{"formula": "Zr3Ru", "sg": "No. 121", "xc": "r²SCAN", "V/N [Å³ per atom]": 20.6}
{"formula": "rubidium arsenide", "sg": "No. 194", "xc": "r²SCAN", "shear modulus of elasticity [GPa]": 5, "Young's modulus [GPa]": 14}